Q: What does r2SCAN+rVV10 give for K2S2Te in Cmc2_1?
A: The volume per atom is 28.7 Å³/atom.

Task: estimate the r2SCAN meta-GGA result for HgMg2Te3 in Cmc2_1.
Answer: volume per atom 34.4 Å³/atom

Q: What does r2SCAN meta-GGA give for LiN3V2 in Cmcm?
A: The volume per atom is 10.1 Å³/atom.

Task: estimate the r2SCAN meta-GGA result for Ag3InY4 in R-3m.
Answer: volume per atom 24.6 Å³/atom

Task: estimate the r2SCAN meta-GGA result for CaPt3Sc2 in P4/mmm.
Answer: volume per atom 18.8 Å³/atom

Task: estimate the r2SCAN+U result for SnV2O6 in C2/m.
Answer: volume per atom 10.5 Å³/atom

Q: What does r2SCAN meta-GGA give for Ca2Rh3P in R-3m?
A: The volume per atom is 16.7 Å³/atom.

Q: What does r2SCAN meta-GGA give for Hf2N3Y in P-3m1?
A: The volume per atom is 12.4 Å³/atom.

Q: What does r2SCAN+rVV10 give for Cu2CdSiTe2S2 in C2?
A: The volume per atom is 22.9 Å³/atom.

Task: estimate the r2SCAN+rVV10 result for Gd2SeI2 in R-3m.
Answer: volume per atom 31.9 Å³/atom

Q: What does r2SCAN meta-GGA give for Ba3GeO5 in I4/mcm?
A: The volume per atom is 17.3 Å³/atom.

Q: What does r2SCAN meta-GGA give for Ir4NaSb12 in Im-3?
A: The volume per atom is 24.3 Å³/atom.